Simulation summary

[r2SCAN + T-matrix and Boltzmann transport] corundum-type Ga2O3, substitutional N on the O site (NO), orientationally averaged, 1×10²⁰ cm⁻³ defects in the +5 charge state, N displaced on relaxation into an interstitial–vacancy-like pair, without phonon–carrier scattering (remark: this method missed its lab check on dopants that give free carriers): lattice thermal conductivity at 300 K (with only the defect's mass change) = 16.3 W/(m K)
[HSE06 (partly with r2SCAN force constants) + T-matrix and Boltzmann transport] 4H-SiC [P63mc], Fe on Si's site, 4H polytype, hexagonal (h) Si site, charge +2, 2 unpaired electrons, no free-carrier scattering, averaged over directions (remark: the same calculation in r2SCAN missed its lab check on dopants that give free carriers; the defect's scattering is probably a little low; leaves out scattering by the defect's spin or reorientation; from a small supercell, whose images affect the defect strongly): lattice thermal conductivity at 300 K (1e17 defects/cm³) = 470 W/(m K), lattice thermal conductivity at 300 K (1e18 defects/cm³) = 460 W/(m K), lattice thermal conductivity at 300 K (1e19 defects/cm³) = 392 W/(m K), lattice thermal conductivity at 300 K (1e20 defects/cm³) = 227 W/(m K), lattice thermal conductivity at 300 K (1e21 defects/cm³) = 96.4 W/(m K)
[PBEsol (partly with r2SCAN force constants) + T-matrix and Boltzmann transport] cubic AlSb, substitutional Mn on the Al site (MnAl), defect charge -1, spin moment 5 μB, concentration 1·10²⁰ cm⁻³, neglecting scattering by free electrons and holes (remark: the same calculation in r2SCAN missed its lab check on dopants that give free carriers; leaves out scattering by the defect's spin or reorientation): lattice thermal conductivity at 300 K (with only the defect's mass change) = 37.8 W/(m K)
[r2SCAN + T-matrix and Boltzmann transport] wurtzite AlN [P6_3mc], interstitial Pt (Pt_i), defect charge q = 0, orientation-averaged (remark: this method missed its lab check; rough, as it's largely extrapolated to long waves): lattice thermal conductivity at 300 K (1e21 defects/cm³) = 16.8 W/(m K)
[r2SCAN + T-matrix and Boltzmann transport] ZnInGaO4 [R3m], substitutional Rh on the In site (RhIn), ordered supercell, charge state 0, 1E+20 defects/cc, isotropic average (remark: this method missed its lab check; the real, disordered material conducts heat much less well): lattice thermal conductivity at 300 K (with only the defect's mass change) = 23.9 W/(m K), lattice thermal conductivity at 300 K (with only the defect's force-constant change) = 23.0 W/(m K)
[HSE06 (partly with r2SCAN force constants) + T-matrix and Boltzmann transport] zinc-blende BP [F-43m], interstitial Ta (Ta_i), defect charge +1, concentration 1e20 cm⁻³, carrier-phonon scattering not included (remark: the same calculation in r2SCAN missed its lab check on dopants that give free carriers; from a small supercell, whose images affect the defect strongly): lattice thermal conductivity at 300 K (free paths limited by boundaries to 20 nm) = 20.3 W/(m K), lattice thermal conductivity at 300 K (free paths limited by boundaries to 100 nm) = 33.7 W/(m K), lattice thermal conductivity at 300 K (free paths limited by boundaries to 1000 nm) = 44.1 W/(m K)
[PBEsol (partly with r2SCAN force constants) + T-matrix and Boltzmann transport] zinc-blende GaAs, substitutional Ti on the Ga site (TiGa), defect charge -1, spin moment 2 μB, concentration 1·10²⁰ cm⁻³, neglecting scattering by free electrons and holes (remark: the same calculation in r2SCAN missed its lab check on dopants that give free carriers; leaves out scattering by the defect's spin or reorientation; from a small supercell, whose images affect the defect strongly; the force constants are rough; sensitive to a small gap between the defect's levels): lattice thermal conductivity at 300 K (with only the defect's mass change) = 34.7 W/(m K)
[PBEsol (partly with r2SCAN force constants) + T-matrix and Boltzmann transport] tetragonal rutile SnO2, substitutional Al on the Sn site (AlSn), charge state q = 0, spin S = 1/2, defect density 1×10²⁰ cm⁻³ (remark: the same calculation in r2SCAN missed its lab check; leaves out scattering by the defect's spin or reorientation; sensitive to a small gap between the defect's levels): lattice thermal conductivity at 300 K (perpendicular to c) = 23.9 W/(m K), lattice thermal conductivity at 300 K (along c) = 33.4 W/(m K)
[HSE06 (partly with r2SCAN force constants) + T-matrix and Boltzmann transport] wurtzite GaN, substitutional Ni on the Ga site (NiGa), q = -1, S = 2/2, n_def = 1×10²⁰ cm⁻³, without phonon–carrier scattering, orientational average (remark: the same calculation in r2SCAN missed its lab check on dopants that give free carriers; the defect's scattering is probably a little low; leaves out scattering by the defect's spin or reorientation; from a small supercell, whose images affect the defect strongly): lattice thermal conductivity at 300 K (with only the defect's force-constant change) = 123 W/(m K)
[r2SCAN + T-matrix and Boltzmann transport] zinc-blende Ge0.5Si0.5, substitutional Rh on the Si site (RhSi), ordered structure, neutral charge state with 1 unpaired electron (remark: this method missed its lab check; leaves out scattering by the defect's spin or reorientation; rough, as its electronic state depends on the k-points; the real, disordered material conducts heat much less well): lattice thermal conductivity at 300 K (1e17 defects/cm³) = 125 W/(m K), lattice thermal conductivity at 300 K (1e18 defects/cm³) = 109 W/(m K), lattice thermal conductivity at 300 K (1e19 defects/cm³) = 68.9 W/(m K), lattice thermal conductivity at 300 K (1e20 defects/cm³) = 27.6 W/(m K)
[r2SCAN + T-matrix and Boltzmann transport] wurtzite ZnO, substitutional Pd on the Zn site (PdZn), charge state +1, 3 unpaired electrons, free-carrier scattering neglected, directionally averaged (remark: this method missed its lab check on dopants that give free carriers; the defect's scattering is probably a little low; leaves out scattering by the defect's spin or reorientation): lattice thermal conductivity at 300 K (1e17 defects/cm³) = 48.0 W/(m K), lattice thermal conductivity at 300 K (1e18 defects/cm³) = 47.6 W/(m K), lattice thermal conductivity at 300 K (1e19 defects/cm³) = 44.4 W/(m K), lattice thermal conductivity at 300 K (1e20 defects/cm³) = 32.1 W/(m K), lattice thermal conductivity at 300 K (1e21 defects/cm³) = 14.7 W/(m K)
[r2SCAN + T-matrix and Boltzmann transport] β-Si3N4, interstitial Au (Au_i), defect charge +1, conc. 1E20 cm-3, w/o free-carrier scattering, directional avg. (remark: this method missed its lab check on dopants that give free carriers; the defect's scattering is probably a little low; this method makes the pure crystal's conductivity far too high): lattice thermal conductivity at 300 K (free paths limited by boundaries to 20 nm) = 22.6 W/(m K), lattice thermal conductivity at 300 K (free paths limited by boundaries to 100 nm) = 53.0 W/(m K), lattice thermal conductivity at 300 K (free paths limited by boundaries to 1000 nm) = 91.6 W/(m K)